DFT results

We ran vdW-DF2 on Hf substituting for Ta in Ta2PdSe6 in C2/m (1 in 6) (remark: doubtful: it includes the strain energy of another functional's geometry) and found that its substitution energy E_sub is -1.36 eV.
We ran DFT-r2SCAN on tetragonal BaNi2P4 (remark: doubtful: the k-mesh, or the interpolation on it, may be too coarse) and found that its density of states within about 0.4 eV of the Fermi energy is 0.351 states/eV per atom.
When a neutral Mg vacancy (5-fold site) in CaMg4Rh in Pmma (24-atom simulation cell) is calculated with r2SCAN+SOC, the density of states within about 0.4 eV of the Fermi energy is 0.503 states/eV per atom.
When a neutral Ag vacancy in RuAg2Zn5 in Fmmm (32-atom cell, μi = μi(pure element)) is calculated with r2SCAN+SOC (remark: doubtful: it includes the strain energy of another functional's geometry), the defect formation enthalpy ΔHf is 0.45 eV.
When a neutral Si vacancy (site 1 of 3) in Si9C in I-4 (supercell of 30 atoms, under silicon-rich conditions) is calculated with PET-MAD-S 1.6 (machine-learned potential), the defect formation enthalpy ΔHf is 3.34 eV.
We ran DFT-PBEsol on the (11-20) surface of SrHOCl in P63mc (4.1 Å film) and found that its surface energy γ is 0.46 J/m^2.
We ran Stillinger-Weber (force field) on Hg3S2Se in Cc and found that its lowest optical-branch frequency at the BZ center (negative for an imaginary mode) is 51.14 1/cm.
We ran DFT-PBEsol on the Y2Cr2C3(010) surface in C2/m (film 8.4 angstroms in thickness) and found that its surface energy γ is 2.36 J/m^2.
When HgGa4Sb4Te in R3m is calculated with SevenNet-l3i5 (machine-learned potential), the cell volume per atom is 31.0 Å³/atom.
We ran DFT-PBEsol on a neutral Te vacancy (3-fold site) in Ag2Te2Se in P-1 (30-atom simulation cell) and found that its avg. 1NN radial relaxation around the defect (+ outward, − inward) is -0.090 Å and its largest displacement magnitude among host-lattice atoms is 0.482 Å.
We ran r2SCAN+SOC on a nanosheet of TiF and found that its density of states within about 0.4 eV of the Fermi energy is 0.407 states/eV per atom.
We ran DFT-HSE06 on Ta3Nb5N6 in Amm2 and found that its cell volume per atom is 11.7 Å³/atom.